r²SCAN with HSE06's shift gives germanium-antimony-sulfur glass (26 at.% Ge, 38 at.% Sb and 36 at.% S) (remark: a learned potential made the glass; this method failed a lab check: Tauc gap, between like materials) a theoretical Tauc bandgap Eg of 0.425 eV.

r²SCAN with HSE06's shift gives amorphous Si81Y14Al5 oxynitride with 19% N (remark: a learned potential made the glass) a theoretical Tauc bandgap Eg of 5.44 eV and a n at 633 nm of 1.678.

r²SCAN with HSE06's shift gives Al-Si-Hf-Ti-O glass (cation ratio Al:Si:Hf:Ti = 47:21:19:13) (remark: a learned potential made the glass) a theoretical Tauc bandgap Eg of 4.42 eV and a n at 633 nm of 1.808.

r²SCAN with HSE06's shift predicts that Al37.8Zr5.7O33.3N23.2 glass (remark: a learned potential made the glass) has a theoretical Tauc bandgap Eg of 4.05 eV and a n at 633 nm of 1.972.

r²SCAN with HSE06's shift gives amorphous Al64Si31P5 oxide (remark: a learned potential made the glass) a theoretical Tauc bandgap Eg of 6.17 eV and a n at 633 nm of 1.582.

r²SCAN with HSE06's shift predicts that Zr-Hf-Sc-O glass (cation ratio Zr:Hf:Sc = 52:37:11) (remark: a learned potential made the glass) has a theoretical Tauc bandgap Eg of 5.15 eV and a n at 633 nm of 2.142.

r²SCAN with HSE06's shift predicts that tin-germanium-tellurium glass (15 at.% Sn, 14 at.% Ge and 71 at.% Te) (remark: a learned potential made the glass; this method failed a lab check: Tauc gap, between like materials) has a theoretical Tauc bandgap Eg of 0.368 eV.

r²SCAN with HSE06's shift gives In-Ga-Zn-W-O glass (cation ratio In:Ga:Zn:W = 33:29:21:17) (remark: a learned potential made the glass) a theoretical Tauc bandgap Eg of 3.60 eV and a n at 633 nm of 2.014.

r²SCAN with HSE06's shift gives Nb-Hf-Y-Zr-O glass (cation ratio Nb:Hf:Y:Zr = 48:26:20:6) (remark: a learned potential made the glass) a theoretical Tauc bandgap Eg of 4.50 eV and a n at 633 nm of 2.121.

r²SCAN with HSE06's shift gives antimony-selenium glass (57 at.% Sb and 43 at.% Se) (remark: a learned potential made the glass; this method failed a lab check: Tauc gap, between like materials) a theoretical Tauc bandgap Eg of 0.718 eV.

r²SCAN with HSE06's shift predicts that germanium-arsenic-antimony-selenium glass (21 at.% Ge, 28 at.% As, 21 at.% Sb and 30 at.% Se) (remark: a learned potential made the glass; this method failed a lab check: Tauc gap, between like materials) has a theoretical Tauc bandgap Eg of 0.651 eV.

r²SCAN with HSE06's shift predicts that Pb-La-Te-O glass (cation ratio Pb:La:Te = 25:7:68) (remark: a learned potential made the glass) has a theoretical Tauc bandgap Eg of 3.47 eV and a n at 633 nm of 2.184.

r²SCAN with HSE06's shift gives Si-Al-B-Zn-O glass (cation ratio Si:Al:B:Zn = 32:28:20:20) (remark: a learned potential made the glass) a theoretical Tauc bandgap Eg of 4.92 eV and a n at 633 nm of 1.587.

r²SCAN with HSE06's shift gives Al20.2La11.9Hf5.3Si3.7O44.1N14.7 glass (remark: a learned potential made the glass) a theoretical Tauc bandgap Eg of 4.34 eV and a n at 633 nm of 1.982.

r²SCAN with HSE06's shift gives Hf-Nb-Si-O glass (cation ratio Hf:Nb:Si = 53:28:19) (remark: a learned potential made the glass) a theoretical Tauc bandgap Eg of 4.53 eV and a n at 633 nm of 2.015.

r²SCAN with HSE06's shift predicts that amorphous As30Te49Se21 (remark: a learned potential made the glass; this method failed a lab check: Tauc gap, between like materials) has a theoretical Tauc bandgap Eg of 0.854 eV.

r²SCAN with HSE06's shift gives In/W-doped SnO2 glass (12 cation % In and 8 cation % W) (remark: a learned potential made the glass) a theoretical Tauc bandgap Eg of 2.67 eV and a n at 633 nm of 2.084.

r²SCAN with HSE06's shift predicts that (Zr0.63Si0.31Hf0.06)O2 glass (remark: a learned potential made the glass) has a theoretical Tauc bandgap Eg of 5.40 eV and a n at 633 nm of 1.942.

r²SCAN with HSE06's shift gives amorphous Al69Ba17Hf14 oxide (remark: a learned potential made the glass) a theoretical Tauc bandgap Eg of 5.78 eV and a n at 633 nm of 1.727.

r²SCAN with HSE06's shift predicts that amorphous Hf88Te12 oxide (remark: a learned potential made the glass) has a theoretical Tauc bandgap Eg of 4.47 eV and a n at 633 nm of 2.080.

r²SCAN with HSE06's shift gives Ti-La-Ta-O glass (cation ratio Ti:La:Ta = 59:36:5) (remark: a learned potential made the glass) a theoretical Tauc bandgap Eg of 4.28 eV and a n at 633 nm of 2.214.

r²SCAN with HSE06's shift gives amorphous Si77Al18Ba5 oxide (remark: a learned potential made the glass) a theoretical Tauc bandgap Eg of 6.87 eV and a n at 633 nm of 1.503.

r²SCAN with HSE06's shift predicts that Ge-Ba-Ti-Bi-O glass (cation ratio Ge:Ba:Ti:Bi = 64:21:9:6) (remark: a learned potential made the glass) has a theoretical Tauc bandgap Eg of 4.42 eV and a n at 633 nm of 1.815.

r²SCAN with HSE06's shift predicts that Al28.6B14.1O43.5N13.7 glass (remark: a learned potential made the glass) has a theoretical Tauc bandgap Eg of 5.45 eV and a n at 633 nm of 1.705.

r²SCAN with HSE06's shift predicts that Y-Al-Ta-Ba-O glass (cation ratio Y:Al:Ta:Ba = 30:26:26:18) (remark: a learned potential made the glass) has a theoretical Tauc bandgap Eg of 5.27 eV and a n at 633 nm of 1.907.

r²SCAN with HSE06's shift predicts that (Si0.15Te0.85)O2 glass (remark: a learned potential made the glass) has a theoretical Tauc bandgap Eg of 3.57 eV and a n at 633 nm of 2.102.

r²SCAN with HSE06's shift gives arsenic-tellurium-selenium-sulfur glass (22 at.% As, 50 at.% Te, 6 at.% Se and 22 at.% S) (remark: a learned potential made the glass; this method failed a lab check: Tauc gap, between like materials) a theoretical Tauc bandgap Eg of 0.822 eV.

r²SCAN with HSE06's shift predicts that La27.7Al17.7O27.9N26.8 glass (remark: a learned potential made the glass) has a theoretical Tauc bandgap Eg of 3.15 eV and a n at 633 nm of 2.288.

r²SCAN with HSE06's shift gives amorphous Hf39Al25Ta23Zr13 oxide (remark: a learned potential made the glass) a theoretical Tauc bandgap Eg of 5.04 eV and a n at 633 nm of 2.043.

r²SCAN with HSE06's shift predicts that Sn-In-Si-Zn-O glass (cation ratio Sn:In:Si:Zn = 42:27:25:6) (remark: a learned potential made the glass) has a theoretical Tauc bandgap Eg of 2.82 eV and a n at 633 nm of 1.915.

r²SCAN with HSE06's shift gives amorphous Si15As7Se78 (remark: a learned potential made the glass; this method failed a lab check: Tauc gap, between like materials) a theoretical Tauc bandgap Eg of 1.81 eV.

r²SCAN with HSE06's shift predicts that Zr-Hf-La-O glass (cation ratio Zr:Hf:La = 63:20:17) (remark: a learned potential made the glass) has a theoretical Tauc bandgap Eg of 5.09 eV and a n at 633 nm of 2.146.